{"compound": "As4S3", "space_group": "Pnma, #62", "system": "(111)-oriented surface", "method": "r2SCAN+rVV10", "surface formation energy [J m⁻²]": 0.2}
{"compound": "Ca2V3O8", "space_group": "C2/m, #12", "method": "r2SCAN+U+rVV10", "remark": "the magnetic order is undecided", "highest magnetic moment on any atom [Bohr magnetons]": 0.81, "spontaneous magnetization [T]": 0.23, "min(E_non-FM) − EFM [meV per magnetic atom]": 0.4}
{"compound": "Sr3LaAu4", "space_group": "Im-3m, #229", "method": "r²SCAN", "theoretical band-gap energy [eV]": 0.0}
{"compound": "GaCr3S6", "space_group": "I41/amd, #141", "system": "double counting: fixed, bands: pbesol, kelvin: 600", "method": "PBEsol+DMFT at 600 K with a fixed double counting", "minimum of the magnetic-ion character at the VBM and at the CBM (DMFT, 0 if gapless or if the gap is set by a wide band) [%]": 55}
{"compound": "Na5ReO6", "space_group": "C2/m, #12", "method": "r²SCAN", "ΔEf [eV per atom]": -1.9}
{"compound": "NbFeB", "space_group": "P-62m, #189", "method": "r²SCAN", "ΔEf [eV per atom]": -0.5}
{"compound": "FeGa6Sn2", "space_group": "Amm2, #38", "method": "r²SCAN", "highest magnetic moment on any atom [Bohr magnetons]": 1.73, "spontaneous magnetization [T]": 0.00, "magnitude of the spin polarization at the Fermi level [%]": 0.00, "min(E_non-FM) − EFM [meV per magnetic atom]": -30}
{"compound": "Cu3AsSe4", "space_group": "Pmn21", "system": "(110) surface", "method": "r²SCAN", "surface formation energy [J m⁻²]": 0.2}